DFT results

[r2SCAN] crystalline Nb/ZrO2 interface, with 4.5 interfacial O atoms per nm² (remark: a learned potential made the glass): work function of the parted electrode = 4.832 eV, unrelaxed work of separation = 3.218 J/m²
[r2SCAN] crystalline TaZrN2/Al2O3 interface, with 4.5 interfacial O atoms per nm² (remark: a learned potential made the glass): work function of the parted electrode = 5.418 eV
[r²SCAN with HSE06 band edges] PtGe/BeTe(001) (remark: this method failed a lab check: a barrier's change between two contacts on one III–V crystal; this method failed a lab check: a barrier's change between two nitrides or other such compounds on Si or Ge): electron barrier = 1.75 eV, hole barrier = 0.66 eV
[r²SCAN+rVV10 with HSE06 band edges] FeSi(100)/Er2O2Se(0001) (remark: 4f levels left out): valence offset (film less substrate) = 0.62 eV, conduction offset (film less substrate) = -0.90 eV